Simulation summary

* black phosphorus (space group Cmce): rVV10 DOS within ~0.4 eV of E_F 0.062 states/eV per atom
* Na2InGaS4 (space group I-4): r²SCAN computed minimum direct band gap 2.837 eV
* ZnPbAs2 (space group R3m): PET-OMat-S (machine-learned potential) elastic constant C44 16.45 GPa, isotropic Poisson ratio (VRH) 0.297, longitudinal wave velocity of the polycrystalline aggregate 3.408 km s⁻¹, v_t (polycrystal) 1.830 km s⁻¹, θ_D^el 201.3 K
* MgBe2ZnS4 (space group P-42m), +2% (001) biaxial strain: G0W0+BSE n_BSE(589 nm) 2.330
* Cs2SrZn2Se3S (space group Cm): HSE06 a-axis length 16.38 angstrom, lattice parameter b 4.260 angstrom, unit cell dimension c 8.560 angstrom, crystallographic density D_x 4.470 g cm⁻³, mean nearest-neighbor separation 2.764 angstrom, interaxial angle β in the conventional cell 110.4 degrees
* HgMg3Te3Se (space group Pm): HSE06 (remark: doubtful: it includes the strain energy of another functional's geometry) alloy formation enthalpy from the Amm2 parent compounds HgMg3Te4 and HgMg3Se4 15.93 meV/atom
* V2W3 (space group R-3m): GAM DOS within ~0.2 eV of E_F 0.722 states/eV per atom
* Ga2BAs3 (space group I-4m2): PBEsol on HSE06 bands + spin-orbit coupling hole mobility within the (001) plane at 300 K 1302 cm² V⁻¹ s⁻¹, μ_h,c (300 K) 972.2 cm² V⁻¹ s⁻¹, average μ_h in the strain plane at 300 K 1302 cm² V⁻¹ s⁻¹, hole mobility perpendicular to the strained plane at 300 K 972.2 cm² V⁻¹ s⁻¹